Computed values

Ag3AsSe4 [P-43m, No. 215] by DFT-PBEsol (remark: without LO-TO splitting) → highest phonon wavenumber at q = 0 (without LO–TO splitting) 221 cm⁻¹
CaMnWO6 [P312, No. 149] by MACE-MPA-0 (machine-learned potential) → average volume per atom 13 A^3/atom
Y6ScInN8 [P2/m, No. 10], -0.5% biaxial strain in the (100) plane by DFT-PBEsol → elastic strain energy 0.843 meV per atom, mean in-plane normal stress in the tension-positive convention -1.860 GPa
CoNiAl2 [Pmma], -1% biaxial strain in the (010) plane by EAM (force field) → average volume per atom 11 A^3/atom
Rb2AgLaCl6 [Fm-3m, No. 225] by DFT (LDA) → average volume per atom 30 A^3/atom
ScAuGa [C2/m, No. 12] by TM (remark: doubtful: it includes the strain energy of another functional's geometry) → heat of formation -0.7 eV/atom
Ni2Ge [Pnma] by PET-OMat-S (machine-learned potential) → heat of formation -0.3 eV/atom; vs measured: formation enthalpy -111 kJ/mol
In3Ga2P4As [I-4m2, No. 119] by DFT-r2SCAN → length of lattice vector a 4.064 Å, lattice parameter c 28.98 Å, mass per unit volume 4.738 g/cm3, ⟨dNN⟩ 2.465 Å